Computed values

## orthorhombic TiSi$_2$ in Cmcm, Cd impurity, chemical potentials bounded by the elemental phases or spontaneous vacancy formation, competing compounds not considered
RPBE on r2SCAN geometries results
remark: the same calculation in r2SCAN missed its lab check
equilibrium activation energy for diffusion by the Si vacancy mechanism, relative to its most stable site (Ti-rich limit): 0.69 eV
Q (V_Si mechanism, equilibrium, Si-rich, from the most stable site): 1.38 eV